Simulation summary

Crystal & Space group & Case & Theory & Remark & Result \\
\hline
the reactant complex of the gas-phase reaction Hf(N(CH3)2)4 + Si(OH)(NH2)3 → Hf(OSi(NH2)3)(N(CH3)2)3 + HN(CH3)2 & - & singlet; second reactant: a molecular model of a silanol on nitride; surface modeled: silicon nitride & ωB97M-V//ωB97X-D3(BJ) & not checked against measurements & H − H(separated reactants) at 298 K -66.3 kJ mol⁻¹ \\
intermediate complex in the ligand exchange SiBr4 + AlH3 → SiHBr3 + AlH2Br in the gas phase & - & singlet, both breaking and forming bonds present & ωB97M-V//ωB97X-D3(BJ) & not checked against measurements & H − H(separated reactants) at 298 K 4.1 kJ mol⁻¹ \\
a-InGaZnO (In:Ga:Zn = 1:4:1) & - & Ga atom (bonded to 5 O; 3.62 Å from the defect) at interstitial H (charge -1; as H on metal; nearest metals Zn at 1.6 Å, Ga at 1.8 Å, Ga at 2.7 Å, Ga at 3.4 Å and Ga at 3.4 Å) & r²SCAN & not checked against measurements; a learned potential made the glass; usually not the lowest form at this charge; without the cell's charged background, about 0.2 eV higher per unit of positive charge; with the core hole its sign may differ & initial-state ΔBE(Ga 1s) vs. the Ga mean in the defect-free film -0.40 eV; Ga 1s binding energy shift in the initial-state approximation, relative to the same atom without the defect -0.03 eV \\
hydroxylated monoclinic ZrO2(-111), with 4.5 bridging OH per nm² & - & O atom (in C6H18N3O3Zr; bonded to H and O; accepting an H bond from O, donating an H bond to O) of the adsorbed product of the step O-Zr(NMe2)3* + O3 → O-Zr(NMe2)2(NMeCH2-OOOH)* (earlier: Zr(NMe2)4 binds at O-H and loses NMe2 as HNMe2), coverage 0.75 per nm² & r2SCAN+rVV10 & the product may have lower forms & O-H bond distance 0.99 Å; oxygen–oxygen bond length 1.43 Å; H···acceptor distance of the hydrogen bond accepted from O 1.86 Å; H···A contact length of the donated hydrogen bond (A = O) 1.96 Å; vertical distance above the highest heavy atom of the adsorbate-free surface 1.2 Å \\
the reaction CH3C(CH2)N* → CH3C(CH)N* + H* on Si-terminated hexagonal MoSi2(10-11) & - & - & r2SCAN+rVV10//rev-vdW-DF2 & the same calculation in rev-vdW-DF2 missed its lab check & transition-state energy relative to the adsorbed reactant 0.86 eV \\
gas-phase Fe(CO)2(NO) fragmentation yielding Fe(CO)(NO) and CO & - & - & r2SCAN-D4//ωB97X-D3(BJ) & not checked against measurements & energy required to break the bond at T = 0 K 1.74 eV \\
substitutional O atom in the top layer of Al(111) & - & O shifts off the site during geometry optimization & BEEF-vdW on rescaled rev-vdW-DF2 geometries & the same calculation in rev-vdW-DF2 missed its lab check on pure metals; metastable, as the impurity lies lower away from the site & substitution energy of O for Al (O referenced to gas-phase H2O minus H2, Al to solid Al) -0.89 eV; seg. energy (ref. like site at depth 4.7 Å, negative favors this site) -0.50 eV \\
gas-phase ion-pair formation e⁻ + SnCl2(SMe2) → SnCl(SMe2)⁺ + Cl⁻ + e⁻ & - & - & r2SCAN-D4//ωB97X-D3(BJ) & not checked against measurements & thermochemical reaction threshold ΔE(0 K) 6.70 eV \\
bare Ir(111) & - & O atom (in ClMoO2; bonded to Mo, and to Ir of the surface; one of 2 alike) of the adsorbed product of the step MoO2Cl2 → MoO2Cl* + Cl*, coverage 0.98 per nm² & PBEsol ΔSCF on r2SCAN+rVV10 geometries & its lab check passed, but had no case like this; the product may have lower forms & binding energy Eb of the oxygen 1s level with respect to the Fermi energy after calibration to one experimental line 530.30 eV \\
polar Pca2_1 Hf0.5Zr0.5O2(111) slab between the (0001) faces of two ruthenium electrodes shorted together & - & 6 cation planes thick, ordered alloy, hcp Ru strained to fit the film, abrupt single-domain model, polarization counted from cubic fluorite, with 1/2 O removed and 1/2 F added for each outermost cation at its top interface, at the top electrode & PBEsol with a finer k-mesh on r2SCAN+rVV10 geometries & the same calculation in r2SCAN+rVV10 missed its lab check; includes any change in the interface's bonding & ΔφBn on switching P from pointing toward the electrode to pointing away from it -0.26 eV \\
amorphous In-Ga-Zn oxide (In:Ga:Zn = 2:1:1) & - & H atom (neighbours Zn at 1.69 Å (which has 4 O), In at 1.91 Å (5 O); nearest O at 2.48 and 2.49 Å) at interstitial H (charge -1; as H on metal; nearest metals Zn at 1.7 Å, In at 1.9 Å, In at 2.6 Å, Zn at 2.7 Å and In at 3.0 Å) & LAK on r2SCAN geometries & such values missed their lab check, which had only other elements; a learned potential made the glass; usually not the lowest form at this charge & ²H QCC (C_Q) 0.044 MHz; ηQ 0.50 \\
bare, unpassivated (0001) surface of the α polymorph of Al2O3 & - & F atom (bonded to C; one of 7 alike) of intact adsorbed octafluorocyclobutane, surface concentration Γ = 0.73 nm⁻² & r2SCAN on r2SCAN+rVV10 geometries & less sure, as electrons probably drifted into a level that the hole pulls down & Q_Bader of F (final state, incl. core-hole charge) 0.08 e; adsorbate's uptake of Bader electrons in response to core ionisation (overstates the charge transfer) 0.08 \\
Mn substituting for Hf in free-standing monolayer 1T-HfSe2 & - & - & HSE & a hybrid suits the metal reservoir poorly; a lower bound, as the guest's own compounds aren't counted; not checked against measurements & uncharged-defect formation energy (Hf-rich, μ_Mn from bulk α-Mn) 3.18 eV; uncharged-defect formation energy (Se-rich, μ_Mn from bulk α-Mn) -1.47 eV \\
amorphous InGaZnO4 of low density (5.53 g/cm³) & - & Ga atom (bonded to 4 O; to 5 O without the defect; 2.31 Å from the defect) at an O vacancy (charge 0; the missing O was bonded to 2 Ga and 3 Zn; nearest metals Zn at 1.7 Å, Ga at 1.7 Å, Ga at 2.3 Å, Zn at 2.4 Å and Zn at 2.5 Å) & r²SCAN & not checked against measurements; a learned potential made the glass; with the core hole its sign may differ & initial-state ΔBE(Ga 1s) vs. the Ga mean in the defect-free film 0.34 eV; Ga 1s binding energy shift in the initial-state approximation, relative to the same atom without the defect 0.32 eV \\
one Zr atom on free-standing pristine hexagonal bilayer SiO2 & - & where it lands & r2SCAN+rVV10 & - & electrons lost by Zr according to Bader charge analysis 0.78 e; Hirshfeld spin population of Zr, N↑ − N↓ 2.21 Bohr magnetons; M_tot 2 Bohr magnetons; minimum Zr–O separation 2.55 Å; minimum Zr–Si separation 3.17 Å \\
alpha-Si3N4 & P31c & interstitial Mn, with the pure elements as reservoirs & r2SCAN with HSE06 band edges & a lower state may be missing; not checked against measurements & defect formation energy with EF halfway between the VBM and CBM 2.71 eV; favored charge state for the Fermi level at the gap center 2 e \\